Computed values

When La2NP [R-3m, No. 166] (under biaxial strain of -4.5% in the (0001) plane, other dimensions fixed) is calculated with PBEsol (remark: doubtful), the density of states within about 0.2 eV of the Fermi energy is 0.206 states/eV per atom.
We ran PBEsol on orthorhombic tridymite (silica) [C222_1, No. 20] (+1.5% [010] uniaxial strain) and found that its maximum first-shell Si–neighbour separation r_max is 1.621 Å and its average transverse strain is -0.206 %.
When NiNb2S5 [Cmcm] (-1.5% biaxial strain in the (010) plane) is calculated with PBE+D3(BJ), the a-axis length is 3.301 Å, the unit-cell parameter b is 12.01 Å, the cell length c is 14.80 Å, the crystallographic density Dx is 4.582 g/cc, the mean nearest-neighbour (NN) spacing is 2.328 Å and the minimum distance from Nb to its nearest neighbors is 2.435 Å.
We ran PBE on Hg [P6/mmm] and found that its density of states within about 0.2 eV of the Fermi energy is 0.189 states/eV per atom and its average electron speed at the Fermi level is 11.40 10⁵ m/s.
When AlBN2 [P3m1, No. 156] (-1.2% [0001] uniaxial strain) is calculated with PBEsol, the average transverse strain is 0.245 %.
When VTiZrN [P-6m2, No. 187] (biaxially strained by -1% in the (0001) plane) is calculated with PET-OMAD-S (machine-learned potential), the volume is 13.8 Å³/atom.
When CuAl2 [P-3m1, No. 164] (biaxially strained by -1% in the (0001) plane) is calculated with PBEsol (remark: without LO-TO splitting), the highest phonon wavenumber at q = 0 (without LO–TO splitting) is 346 1/cm.
We ran PBEsol on NiCo3Si8 [Cmmm, No. 65] (+2% [010] uniaxial strain) and found that its density of states within about 0.4 eV of the Fermi energy is 0.261 states/eV per atom, its E(ε) − E(0) is 2.030 meV atom⁻¹ and its uniaxial tensile stress (negative in compression) is 2.720 GPa.
When a freestanding sheet of SnSSe (strained +3% along both in-plane axes) is calculated with PBEsol, the E(ε) − E(0) is 17.09 meV atom⁻¹ and the average in-plane stress (tensile positive) is 2.244 N/m.
We ran LDA on GaHg [P213] (+2% uniaxial strain along [001]) and found that its density of states within about 0.2 eV of the Fermi energy is 0.425 states/eV per atom.
We ran r2SCAN+rVV10 on MgTi [P4/mmm, No. 123] and found that its density of states within about 0.2 eV of the Fermi energy is 0.801 states/eV per atom, its average electron speed at the Fermi level is 3.818 10⁵ m/s, its spin polarisation near the Fermi level is 7.57 % and its largest on-site spin moment is 0.869 Bohr magnetons.
We ran PBEsol on AlInO3 [R3c, No. 161] (using the InGaO3 cell parameters) and found that its mean nearest-neighbour (NN) spacing is 1.977 Å and its average distance from the Al site to its 6 nearest neighbors is 2.000 Å.
When CrMnP2S6 [C2] (+1.5% biaxial strain in the (001) plane) is calculated with vdW-DF, the net magnetization is 0.82 Bohr magnetons per atom.
We ran r2SCAN on ZrHfN2 [Pmmn, No. 59] (biaxially strained by +1% in the (001) plane) and found that its calculated electronic band gap is 0.00 eV.
When spinel cobalt(II,III) oxide (biaxially strained by +1.6% in the (111) plane) is calculated with PW91, the net magnetization is 0.00 Bohr magnetons per atom.
When AlSc2BiO6 [R3, No. 146] is calculated with PET-OMat-S (machine-learned potential), the compression modulus is 159 GPa.
When ZnCa4O5 [I4/m, No. 87] is calculated with PBE, the me* is 0.40 m₀.
When trigonal Te [P3121] is calculated with RPBE+D3 (remark: doubtful: the gap is so narrow that the bands may be crossed or inverted), the calculated smallest valence-to-conduction band gap at the same k-point is 0.147 eV. In the lab, it shows a band gap of 0.34 eV (300 K).
We ran r2SCAN on tantalum phosphide [P-6m2, No. 187] and found that its volume is 15.8 Å³/atom.
When Ta2W3Ge2Si8 [Fmm2] (+2% biaxial strain in the (001) plane) is calculated with r2SCAN, the maximum first-shell Ta–neighbour separation r_max is 2.723 Å and the relative change in the (001) interplanar spacing is -0.706 %.
When ScInAl2O6 [R3] (+2% biaxial strain in the (11-20) plane, other dimensions held) is calculated with RPBE, the E(ε) − E(0) is 9.042 meV atom⁻¹ and the average in-plane stress (σxx + σyy)/2 (tensile > 0) is 6.593 GPa.
We ran GW (G0W0@PBE) on cubic strontium titanate and found that its calculated electronic band gap is 3.19 eV. Experimentally, it has a band gap of 3.2 eV (bulk).
We ran r2SCAN on Pb2GeSi [R3m, No. 160] (remark: doubtful: it includes the strain energy of another functional's geometry) and found that its formation energy from the elements is 0.36 eV/atom.
We ran PBE on Y2ScAsN4 [Pmm2] (at 4 GPa) and found that its volume is 15.2 Å³/atom.